Simulation summary

According to r2SCAN on HSE06 geometries, the V_N–Sn_Ga complex in gallium nitride (charge +1, spin 1/2, about C1 symmetry, nucleus: Ga with 4 N at 1.93 to 1.95 Å, 6.51 Å from the atom with the most spin) has a ⁶⁹Ga quadrupole coupling constant of -5.17 MHz and a Voronoi atomic spin population ρ of 0.007 electrons.

According to r2SCAN on HSE06 geometries, the V_Ga–Sn_Ga complex in beta-gallium oxide (charge 0, spin 1, on the Ga site with 4 O at a mean 1.84 Å and the Ga site with 4 O at a mean 1.84 Å, about C2h symmetry, nucleus: Ga with 4 O at 1.83 to 1.88 Å, 3.27 Å from the atom with the most spin, mean of 4 alike) has a ⁶⁹Ga quadrupole coupling constant of 14.8 MHz and a Voronoi atomic spin population ρ of -0.001 electrons.